{"compound": "Zn3Ga8", "space_group": "Pm-3m", "method": "r2SCAN", "plasma energy [eV]": 7.40, "√⟨v_F²⟩ [×10⁵ m/s]": 11.2, "ρλ [×10⁻¹⁶ Ω m²]": 10.5}
{"compound": "Ga2Mg13", "space_group": "P-1", "method": "r2SCAN", "plasma energy [eV]": 4.98, "√⟨v_F²⟩ [×10⁵ m/s]": 7.64, "ρλ [×10⁻¹⁶ Ω m²]": 16.2, "min. plasma freq. [eV]": 4.30, "maximum plasma frequency [eV]": 5.34, "electrical resistivity times electron mean free path (ρ·λ) for transport along the best axis [×10⁻¹⁶ Ω m²]": 14.2}
{"compound": "GaPd3Li", "space_group": "Cmcm", "method": "r2SCAN", "plasma energy [eV]": 5.90, "√⟨v_F²⟩ [×10⁵ m/s]": 8.67, "ρλ [×10⁻¹⁶ Ω m²]": 13.2, "min. plasma freq. [eV]": 5.79, "maximum plasma frequency [eV]": 6.10, "electrical resistivity times electron mean free path (ρ·λ) for transport along the best axis [×10⁻¹⁶ Ω m²]": 12.4}
{"compound": "ZnHf6C4", "space_group": "Cmcm", "method": "r2SCAN", "plasma energy [eV]": 3.00, "√⟨v_F²⟩ [×10⁵ m/s]": 4.24, "ρλ [×10⁻¹⁶ Ω m²]": 24.5, "min. plasma freq. [eV]": 2.04, "maximum plasma frequency [eV]": 3.86, "electrical resistivity times electron mean free path (ρ·λ) for transport along the best axis [×10⁻¹⁶ Ω m²]": 15.2}
{"compound": "Zr6InGa", "space_group": "Pm-3", "method": "r2SCAN", "plasma energy [eV]": 3.60, "√⟨v_F²⟩ [×10⁵ m/s]": 3.17, "ρλ [×10⁻¹⁶ Ω m²]": 13.7}
{"compound": "LaAg2Al", "space_group": "P63/mmc", "method": "r2SCAN", "plasma energy [eV]": 4.13, "√⟨v_F²⟩ [×10⁵ m/s]": 3.74, "ρλ [×10⁻¹⁶ Ω m²]": 14.0, "min. plasma freq. [eV]": 2.33, "maximum plasma frequency [eV]": 4.79, "electrical resistivity times electron mean free path (ρ·λ) for transport along the best axis [×10⁻¹⁶ Ω m²]": 11.1}
{"compound": "RhMnZr2", "space_group": "Fm-3m", "method": "r2SCAN", "plasma energy [eV]": 5.34, "√⟨v_F²⟩ [×10⁵ m/s]": 4.22, "ρλ [×10⁻¹⁶ Ω m²]": 8.28, "current spin polarization [%]": 26}
{"compound": "Rh2PdInB", "space_group": "P4/mmm", "method": "r2SCAN", "plasma energy [eV]": 2.05, "√⟨v_F²⟩ [×10⁵ m/s]": 4.89, "ρλ [×10⁻¹⁶ Ω m²]": 58.8, "min. plasma freq. [eV]": 2.01, "maximum plasma frequency [eV]": 2.06, "electrical resistivity times electron mean free path (ρ·λ) for transport along the best axis [×10⁻¹⁶ Ω m²]": 57.8}
{"compound": "BaPd5Ga3", "space_group": "Cmcm", "method": "r2SCAN", "plasma energy [eV]": 3.49, "√⟨v_F²⟩ [×10⁵ m/s]": 4.50, "ρλ [×10⁻¹⁶ Ω m²]": 20.2, "min. plasma freq. [eV]": 3.04, "maximum plasma frequency [eV]": 3.75, "electrical resistivity times electron mean free path (ρ·λ) for transport along the best axis [×10⁻¹⁶ Ω m²]": 16.2}
{"compound": "ZnPt6V", "space_group": "P4/mmm", "method": "r2SCAN", "plasma energy [eV]": 4.09, "√⟨v_F²⟩ [×10⁵ m/s]": 3.44, "ρλ [×10⁻¹⁶ Ω m²]": 10.8, "min. plasma freq. [eV]": 3.19, "maximum plasma frequency [eV]": 4.47, "electrical resistivity times electron mean free path (ρ·λ) for transport along the best axis [×10⁻¹⁶ Ω m²]": 9.22}
{"compound": "Ga4Ir2RhLa", "space_group": "R-3m", "method": "r2SCAN", "plasma energy [eV]": 4.26, "√⟨v_F²⟩ [×10⁵ m/s]": 5.67, "ρλ [×10⁻¹⁶ Ω m²]": 17.3, "min. plasma freq. [eV]": 2.33, "maximum plasma frequency [eV]": 4.95, "electrical resistivity times electron mean free path (ρ·λ) for transport along the best axis [×10⁻¹⁶ Ω m²]": 13.0}
{"compound": "ordered TaW1.5Mo0.5", "space_group": "Cmmm", "method": "r2SCAN", "plasma energy [eV]": 6.82, "√⟨v_F²⟩ [×10⁵ m/s]": 8.47, "ρλ [×10⁻¹⁶ Ω m²]": 9.62, "min. plasma freq. [eV]": 6.48, "maximum plasma frequency [eV]": 7.13, "electrical resistivity times electron mean free path (ρ·λ) for transport along the best axis [×10⁻¹⁶ Ω m²]": 8.79}
{"compound": "Ru5Ta2As", "space_group": "Pbam", "method": "r2SCAN", "plasma energy [eV]": 2.53, "√⟨v_F²⟩ [×10⁵ m/s]": 3.28, "ρλ [×10⁻¹⁶ Ω m²]": 26.4, "min. plasma freq. [eV]": 2.19, "maximum plasma frequency [eV]": 2.82, "electrical resistivity times electron mean free path (ρ·λ) for transport along the best axis [×10⁻¹⁶ Ω m²]": 22.1}
{"compound": "GaAg3Ba", "space_group": "Fmm2", "method": "r2SCAN", "plasma energy [eV]": 3.45, "√⟨v_F²⟩ [×10⁵ m/s]": 4.96, "ρλ [×10⁻¹⁶ Ω m²]": 23.4, "min. plasma freq. [eV]": 3.20, "maximum plasma frequency [eV]": 3.61, "electrical resistivity times electron mean free path (ρ·λ) for transport along the best axis [×10⁻¹⁶ Ω m²]": 21.4}
{"compound": "Zn8Sc", "space_group": "I4/mmm", "method": "r2SCAN", "plasma energy [eV]": 5.62, "√⟨v_F²⟩ [×10⁵ m/s]": 7.49, "ρλ [×10⁻¹⁶ Ω m²]": 13.4, "min. plasma freq. [eV]": 4.97, "maximum plasma frequency [eV]": 6.75, "electrical resistivity times electron mean free path (ρ·λ) for transport along the best axis [×10⁻¹⁶ Ω m²]": 10.1}
{"compound": "Mg6MnRh5", "space_group": "Cmmm", "method": "r2SCAN", "plasma energy [eV]": 4.07, "√⟨v_F²⟩ [×10⁵ m/s]": 5.33, "ρλ [×10⁻¹⁶ Ω m²]": 16.9, "min. plasma freq. [eV]": 3.78, "maximum plasma frequency [eV]": 4.56, "electrical resistivity times electron mean free path (ρ·λ) for transport along the best axis [×10⁻¹⁶ Ω m²]": 13.4}
{"compound": "Pd4PtAg5", "space_group": "P-1", "method": "r2SCAN", "plasma energy [eV]": 4.29, "√⟨v_F²⟩ [×10⁵ m/s]": 4.63, "ρλ [×10⁻¹⁶ Ω m²]": 14.8, "min. plasma freq. [eV]": 3.71, "maximum plasma frequency [eV]": 4.68, "electrical resistivity times electron mean free path (ρ·λ) for transport along the best axis [×10⁻¹⁶ Ω m²]": 12.2}
{"compound": "Pt2IrHf", "space_group": "P4/mmm", "method": "r2SCAN", "plasma energy [eV]": 4.58, "√⟨v_F²⟩ [×10⁵ m/s]": 4.41, "ρλ [×10⁻¹⁶ Ω m²]": 11.8, "min. plasma freq. [eV]": 4.34, "maximum plasma frequency [eV]": 5.02, "electrical resistivity times electron mean free path (ρ·λ) for transport along the best axis [×10⁻¹⁶ Ω m²]": 9.32}
{"compound": "Bi3La6Sb2Te", "space_group": "C2/m", "method": "r2SCAN+rVV10", "plasma energy [eV]": 2.59, "√⟨v_F²⟩ [×10⁵ m/s]": 6.18, "ρλ [×10⁻¹⁶ Ω m²]": 46.7, "min. plasma freq. [eV]": 2.27, "maximum plasma frequency [eV]": 2.80, "electrical resistivity times electron mean free path (ρ·λ) for transport along the best axis [×10⁻¹⁶ Ω m²]": 41.2}
{"compound": "In3ZnAg6", "space_group": "P21/m", "method": "r2SCAN", "plasma energy [eV]": 6.76, "√⟨v_F²⟩ [×10⁵ m/s]": 11.2, "ρλ [×10⁻¹⁶ Ω m²]": 12.4, "min. plasma freq. [eV]": 6.40, "maximum plasma frequency [eV]": 7.25, "electrical resistivity times electron mean free path (ρ·λ) for transport along the best axis [×10⁻¹⁶ Ω m²]": 11.0}
{"compound": "Al3CoNb3Ge2", "space_group": "P-62m", "method": "r2SCAN", "plasma energy [eV]": 2.23, "√⟨v_F²⟩ [×10⁵ m/s]": 3.17, "ρλ [×10⁻¹⁶ Ω m²]": 32.7, "min. plasma freq. [eV]": 1.87, "maximum plasma frequency [eV]": 2.81, "electrical resistivity times electron mean free path (ρ·λ) for transport along the best axis [×10⁻¹⁶ Ω m²]": 20.1}
{"compound": "AgMg16Ba2", "space_group": "R3m", "method": "r2SCAN", "plasma energy [eV]": 3.33, "√⟨v_F²⟩ [×10⁵ m/s]": 4.69, "ρλ [×10⁻¹⁶ Ω m²]": 22.5, "min. plasma freq. [eV]": 2.93, "maximum plasma frequency [eV]": 4.02, "electrical resistivity times electron mean free path (ρ·λ) for transport along the best axis [×10⁻¹⁶ Ω m²]": 16.3}
{"compound": "Ni6SbTe2", "space_group": "I4mm", "method": "r2SCAN", "plasma energy [eV]": 3.71, "√⟨v_F²⟩ [×10⁵ m/s]": 3.62, "ρλ [×10⁻¹⁶ Ω m²]": 13.5, "min. plasma freq. [eV]": 1.68, "maximum plasma frequency [eV]": 4.39, "electrical resistivity times electron mean free path (ρ·λ) for transport along the best axis [×10⁻¹⁶ Ω m²]": 9.73}
{"compound": "Au3La2Si", "space_group": "Fmmm", "method": "r2SCAN", "plasma energy [eV]": 2.96, "√⟨v_F²⟩ [×10⁵ m/s]": 3.72, "ρλ [×10⁻¹⁶ Ω m²]": 24.6, "min. plasma freq. [eV]": 2.50, "maximum plasma frequency [eV]": 3.20, "electrical resistivity times electron mean free path (ρ·λ) for transport along the best axis [×10⁻¹⁶ Ω m²]": 22.3}
{"compound": "Na2Ag2UTe4", "space_group": "C2/m", "method": "r2SCAN+rVV10", "plasma energy [eV]": 1.19, "√⟨v_F²⟩ [×10⁵ m/s]": 2.24, "ρλ [×10⁻¹⁶ Ω m²]": 118, "min. plasma freq. [eV]": 0.16, "maximum plasma frequency [eV]": 2.04, "electrical resistivity times electron mean free path (ρ·λ) for transport along the best axis [×10⁻¹⁶ Ω m²]": 43.2}
{"compound": "AuTiHf2", "space_group": "P4/mmm", "method": "r2SCAN", "plasma energy [eV]": 3.18, "√⟨v_F²⟩ [×10⁵ m/s]": 2.94, "ρλ [×10⁻¹⁶ Ω m²]": 15.8, "min. plasma freq. [eV]": 2.54, "maximum plasma frequency [eV]": 3.46, "electrical resistivity times electron mean free path (ρ·λ) for transport along the best axis [×10⁻¹⁶ Ω m²]": 14.0}
{"compound": "SnGaZnSc", "space_group": "Pmmm", "method": "r2SCAN", "plasma energy [eV]": 6.44, "√⟨v_F²⟩ [×10⁵ m/s]": 8.52, "ρλ [×10⁻¹⁶ Ω m²]": 10.9, "min. plasma freq. [eV]": 6.06, "maximum plasma frequency [eV]": 6.73, "electrical resistivity times electron mean free path (ρ·λ) for transport along the best axis [×10⁻¹⁶ Ω m²]": 9.97}
{"compound": "Ni4YCaP4", "space_group": "P4/mmm", "method": "r2SCAN", "plasma energy [eV]": 4.17, "√⟨v_F²⟩ [×10⁵ m/s]": 5.08, "ρλ [×10⁻¹⁶ Ω m²]": 14.6, "min. plasma freq. [eV]": 4.15, "maximum plasma frequency [eV]": 4.20, "electrical resistivity times electron mean free path (ρ·λ) for transport along the best axis [×10⁻¹⁶ Ω m²]": 14.6}
{"compound": "TiInSe2", "space_group": "R-3m", "method": "r2SCAN", "plasma energy [eV]": 4.14, "√⟨v_F²⟩ [×10⁵ m/s]": 5.32, "ρλ [×10⁻¹⁶ Ω m²]": 17.2, "min. plasma freq. [eV]": 2.13, "maximum plasma frequency [eV]": 4.84, "electrical resistivity times electron mean free path (ρ·λ) for transport along the best axis [×10⁻¹⁶ Ω m²]": 13.2}
{"compound": "ZnRu4Sc5", "space_group": "P4/mmm", "method": "r2SCAN", "plasma energy [eV]": 5.62, "√⟨v_F²⟩ [×10⁵ m/s]": 5.81, "ρλ [×10⁻¹⁶ Ω m²]": 9.64, "min. plasma freq. [eV]": 5.22, "maximum plasma frequency [eV]": 5.81, "electrical resistivity times electron mean free path (ρ·λ) for transport along the best axis [×10⁻¹⁶ Ω m²]": 8.86}
{"compound": "Bi5In5Mg2", "space_group": "C2/m", "method": "r2SCAN+rVV10", "plasma energy [eV]": 3.46, "√⟨v_F²⟩ [×10⁵ m/s]": 6.39, "ρλ [×10⁻¹⁶ Ω m²]": 28.7, "min. plasma freq. [eV]": 2.54, "maximum plasma frequency [eV]": 4.01, "electrical resistivity times electron mean free path (ρ·λ) for transport along the best axis [×10⁻¹⁶ Ω m²]": 21.7}
{"compound": "SnCo2La2C", "space_group": "Immm", "method": "r2SCAN", "plasma energy [eV]": 2.20, "√⟨v_F²⟩ [×10⁵ m/s]": 2.09, "ρλ [×10⁻¹⁶ Ω m²]": 24.6, "min. plasma freq. [eV]": 1.79, "maximum plasma frequency [eV]": 2.83, "electrical resistivity times electron mean free path (ρ·λ) for transport along the best axis [×10⁻¹⁶ Ω m²]": 18.2}